Computed values

## tetrapalladium sulfide in P4̄2₁c, relaxed using the r2SCAN functional
HSE06 + Boltzmann transport with a constant mean free path results
remark: the same calculation in r2SCAN missed its lab check; the mean Hall coefficient's sign depends on the scattering that is assumed
ordinary Hall effect (OHE) coefficient in a weak a-axis magnetic field at 295 K (negative for electrons): 1.65 ×10⁻¹⁰ m³/C
low-field ordinary Hall coefficient R_H at 295 K for B ∥ c: 0.738 ×10⁻¹⁰ m³/C
direction-averaged ordinary low-field Hall coefficient R_H at 295 K (negative for electrons): 1.35 ×10⁻¹⁰ m³/C

## osmium digermanide in C2/m, r²SCAN geometry, b < c < a setting
PBEsol + Boltzmann transport with a constant relaxation time results
remark: the same calculation in r2SCAN missed its lab check on Hall coefficients for a constant mean free path; it has a gap, or nearly one, in some functional, so may be no metal; a component's sign depends on the scattering that is assumed; so anisotropic that a polycrystal's value can lie far from the mean
direction-averaged ordinary low-field Hall coefficient R_H at 295 K (negative for electrons): -2.41 ×10⁻¹⁰ m³/C